{"compound": "Zn3Cd3SeSTe4", "space_group": "Cm", "method": "r2SCAN", "average distance d_avg from Zn to the 4 nearest atoms [angstrom]": 2.569}
{"compound": "orthorhombic MgZnGa2Al2O8", "space_group": "Imm2", "method": "PBEsol", "average distance d_avg from Zn to the 4 nearest atoms [angstrom]": 1.965}